formula & symmetry & experiment & method & result \\
\hline
Cs2F5ORbV & I4mm & - & r²SCAN+U shifted to the HSE06 gap & refractive index at 589 nm (across c) 1.53; refractive index at 589 nm (along c) 1.66 \\
Ba3O9SnTa2 & P-3m1 & - & r²SCAN shifted to the HSE06 gap & refractive index at 589 nm (across c) 2.32; refractive index at 589 nm (along c) 2.24 \\
Ba3Ho2WO9 & P-3m1 & - & r²SCAN shifted to the HSE06 gap & refractive index at 589 nm (across c) 2.09; refractive index at 589 nm (along c) 2.10 \\
Ag2GeMn2S6 & C2/m & - & r²SCAN shifted to the HSE06 gap & refractive index at 589 nm (at 14° from a) 2.44; refractive index at 589 nm (at 26° from c) 3.26; refractive index at 589 nm (at 16° from b) 3.62 \\
germanium oxide & Pbcn & GeO2 (α-quartz type, P3121): refractive index = 1.695 (in the basal plane), refractive index = 1.735 (along c) & r²SCAN shifted to the HSE06 gap & refractive index at 589 nm (along a) 1.93; refractive index at 589 nm (along b) 1.95; refractive index at 589 nm (along c) 1.97 \\
Bi2S4Sr & Pnma & - & r²SCAN+rVV10 shifted to the HSE06 gap & refractive index at 589 nm (along a) 3.40; refractive index at 589 nm (along b) 3.46; refractive index at 589 nm (along c) 3.64 \\
magnesium dititanate & C2/c & MgTi2O5 (Cmcm): refractive index = 2.11 (at 589 nm, least principal value) & r²SCAN shifted to the HSE06 gap & refractive index at 589 nm (along b) 2.20; refractive index at 589 nm (nearly perpendicular to the ab plane) 2.22; refractive index at 589 nm (at 10° from a) 2.31 \\
AgCuS3Zr & Cmcm & - & r²SCAN shifted to the HSE06 gap & refractive index at 589 nm (along a) 3.65; refractive index at 589 nm (along b) 3.27; refractive index at 589 nm (along c) 3.80 \\
HLiO3PTl & C2 & - & r²SCAN shifted to the HSE06 gap + SOC & refractive index at 589 nm (along b) 1.89; refractive index at 589 nm (at 11° from a) 1.91; refractive index at 589 nm (at 10° from c) 1.94 \\
N6Sr5Ti2 & C2/c & - & r²SCAN shifted to the HSE06 gap & refractive index at 589 nm (at 13° from c) 2.41; refractive index at 589 nm (along b) 2.44; refractive index at 589 nm (at 25° from a) 2.45 \\
B2MgO6Sr2 & R-3m & - & r²SCAN shifted to the HSE06 gap & refractive index at 589 nm (across c) 1.76; refractive index at 589 nm (along c) 1.69 \\
Mn6TiO12 & P-1 & - & r²SCAN+U shifted to the HSE06 gap & refractive index at 589 nm (at 33° from c) 2.94; refractive index at 589 nm (at 38° from b) 3.02; refractive index at 589 nm (at 45° from a) 3.25 \\